First-principles data

Crystal & Space group & System & Theory & Remark & Defect formation energy [eV] \\
\hline
TaNbAl6 & C2/m & neutral Al vacancy (next to 8 Al, 3 Nb and 1 Ta), 24-atom cell, from the pure elements & PET-MAD-S 1.6 (machine-learned potential) & - & 2.27 \\
HfZrS2Te2 & Pm & neutral Zr-on-Hf antisite (site 2 of 2), 24-atom cell, from the pure elements & LAK & doubtful: it includes the strain energy of another functional's geometry & -0.08 \\
ordered Si2.5Ge1.5C & Cm & neutral germanium vacancy defect (site 2 of 3), 30-site supercell, all Δμ = 0 relative to the elemental phases & r2SCAN+SOC & doubtful: it includes the strain energy of another functional's geometry & 2.16 \\
TaMo3Se8 & P-6m2 & neutral Se-on-Mo antisite (site 2 of 2), 36-atom cell, from the pure elements & PBE+D3(BJ) & - & 4.63 \\